Calculated properties

Nb15O37 (No. 12), (001)-oriented surface
functional: RPBE
adsorption energy of whole H2O in RPBE: -0.25 eV